At the r²SCAN+rVV10 on rescaled rev-vdW-DF2 geometries level, Nb in place of one Sc atom 0.2 Å below the Al/Sc-terminated Al3Sc(111) surface (remark: the same calculation in rev-vdW-DF2 missed its lab check on pure metals; run without spin, though it may be magnetic) shows a substitution energy (Nb taken from solid Nb, Sc returned to solid Sc) of 0.11 eV and a segregation energy (from the like site 4.9 Å deep, negative if this site is favored) of -0.36 eV.
According to BEEF-vdW on rescaled rev-vdW-DF2 geometries, one Sn atom replacing one Si atom 2.7 Å under the Si-terminated (011) face of IrSi (lattice parameters b < a < c) (remark: the same calculation in rev-vdW-DF2 missed its lab check on pure metals) has a substitution energy (Sn taken from solid α-Sn, Si returned to solid Si) of 1.55 eV.
According to r²SCAN+rVV10 on rescaled rev-vdW-DF2 geometries, substitutional O at the Al site 2.7 Å below the Al-terminated γ-TiAl(110) surface (indexed on the four-atom unit cell, O moves off-site on relaxation) (remark: the same calculation in rev-vdW-DF2 missed its lab check on pure metals; the slab may have a lower magnetic state) has a substitution energy (O taken from gaseous H2O minus H2, Al returned to solid Al) of 0.33 eV and a segregation energy (from the like site 5.5 Å deep, negative if this site is favored) of -0.14 eV.
According to r²SCAN+rVV10 on rescaled rev-vdW-DF2 geometries, I_Si in CoSi(100) (Co/Si-terminated, site depth 4.4 Å) (remark: the same calculation in rev-vdW-DF2 missed its lab check on pure metals; the slab may have a lower magnetic state; the clean slab may be magnetic) has a substitution energy (I taken from gaseous HI minus ½ H2, Si returned to solid Si) of 5.98 eV.
At the BEEF-vdW on rescaled rev-vdW-DF2 geometries level, the Si-terminated tetragonal MoSi₂(112) surface with one Si atom at 4.4 Å depth replaced by Nb (remark: the same calculation in rev-vdW-DF2 missed its lab check on pure metals) shows a substitution energy (Nb taken from solid Nb, Si returned to solid Si) of 1.59 eV.
At the BEEF-vdW on rescaled rev-vdW-DF2 geometries level, W_Ir in IrAl(110) (Al/Ir-terminated, site depth 0.3 Å) (remark: the same calculation in rev-vdW-DF2 missed its lab check on pure metals) shows a substitution energy (W taken from solid W, Ir returned to solid Ir) of 2.61 eV and a segregation energy (from the like site 4.4 Å deep, negative if this site is favored) of -0.35 eV.
At the r²SCAN+rVV10 on rescaled rev-vdW-DF2 geometries level, one Mo atom filling a single Ni vacancy 1.7 Å beneath the Ni/Si-terminated (111) facet of NiSi (lattice parameters b < a < c) (remark: the same calculation in rev-vdW-DF2 missed its lab check on pure metals) shows a substitution energy (Mo taken from solid Mo, Ni returned to ferromagnetic solid Ni) of 1.48 eV and a segregation energy (from the like site 4.0 Å deep, negative if this site is favored) of -0.04 eV.
According to rev-vdW-DF2, Si-terminated NiSi₂(111) with one Si atom in the surface plane replaced by I (structural relaxation displaces iodine from the site) (remark: this method missed its lab check on pure metals) has a substitution energy (I taken from gaseous HI minus ½ H2, Si returned to solid Si) of -0.58 eV and a segregation energy (from the like site 4.6 Å deep, negative if this site is favored) of -4.32 eV.
According to rev-vdW-DF2, one molybdenum atom incorporated in delta-phase Ni₂Si at the silicon lattice site 3.5 Å below the (100) surface terminated by nickel (lattice parameters b < a < c) (remark: this method missed its lab check on pure metals; the clean slab may be magnetic; metastable, as a structure with a displaced host atom lies lower) has a substitution energy (Mo taken from solid Mo, Si returned to solid Si) of 2.66 eV.
At the r²SCAN+rVV10 on rescaled rev-vdW-DF2 geometries level, a substitutional In atom in the top layer of Al(111) (remark: the same calculation in rev-vdW-DF2 missed its lab check on pure metals) shows a substitution energy (In taken from gaseous InH3 minus 3/2 H2, Al returned to solid Al) of -2.05 eV and a segregation energy (from the like site 4.7 Å deep, negative if this site is favored) of -0.82 eV.
According to RPBE on rescaled rev-vdW-DF2 geometries, the Ni_Co defect at a site 1.9 Å under the (0001) surface of ferromagnetically ordered Co (remark: the same calculation in rev-vdW-DF2 missed its lab check on pure metals) has a substitution energy (Ni taken from ferromagnetic solid Ni, Co returned to ferromagnetic solid Co) of 0.02 eV and a segregation energy (from the like site 4.0 Å deep, negative if this site is favored) of 0.06 eV.
According to RPBE on rescaled rev-vdW-DF2 geometries, a substitutional Ag impurity at a lattice site 2.1 Å beneath the (0001) surface of Ru (remark: the same calculation in rev-vdW-DF2 missed its lab check on pure metals) has a substitution energy (Ag taken from solid Ag, Ru returned to solid Ru) of 2.02 eV and a segregation energy (from the like site 4.2 Å deep, negative if this site is favored) of 0.28 eV.